Simulation summary

BiCuCl4 [P4122], (112) surface by r2SCAN meta-GGA -> surface energy per unit area 0.19 J/m²
cubic perovskite SrNbO3 (2 1 0) [Pm-3m, cubic] by r2SCAN+rVV10 -> surface energy per unit area 1.61 J/m²
AlTeI [Pnma], (010) surface by r2SCAN+rVV10 -> surface energy per unit area 0.11 J/m²
Li3CuGa4Si8O24 [P1], (100) surface by r2SCAN meta-GGA -> surface energy per unit area 1.04 J/m²
Zr2Ru5Ga2 (1 9 1) [Cmcm, orthorhombic] by r2SCAN meta-GGA -> surface energy per unit area 2.04 J/m²
KTi6Bi4Sb4 (0001) [P6/mmm, hexagonal] by r2SCAN+rVV10 -> surface energy per unit area 0.24 J/m²
Ag2CuVO4 (1 1 -1) [Cc, monoclinic] by r2SCAN meta-GGA (remark: may be polar) -> surface energy per unit area 0.50 J/m²
La12AuTa3O28 (0 1 1) [P2/m, monoclinic] by r2SCAN meta-GGA (remark: may be polar) -> surface energy per unit area 1.01 J/m²
AcTaO4 (1 1 -1) [P2/c, monoclinic] by r2SCAN+rVV10 -> surface energy per unit area 0.89 J/m²
Be2GeSiN4 (1 0 0) [Pc, monoclinic] by r2SCAN meta-GGA -> surface energy per unit area 2.32 J/m²
Sc3Hf2Si3 [P63/mcm], (11-22) surface by r2SCAN meta-GGA -> surface energy per unit area 1.67 J/m²
MgTa2N4 (0 0 1) [Cmcm, orthorhombic] by r2SCAN meta-GGA -> surface energy per unit area 1.47 J/m²
MnAuS2 (10-11) [P63/mmc, hexagonal] by r2SCAN meta-GGA -> surface energy per unit area 0.47 J/m²
KBa3SbTe2 (1 3 -1) [Cc, monoclinic] by r2SCAN+rVV10 -> surface energy per unit area 0.55 J/m²
barium thorium oxide (BaThO3) [R3c, rhombohedral], (01-12)-oriented surface by r2SCAN+rVV10 -> surface energy per unit area 0.98 J/m²
Ge3SiO (01-11) [P3, trigonal] by r2SCAN meta-GGA -> surface energy per unit area 1.14 J/m²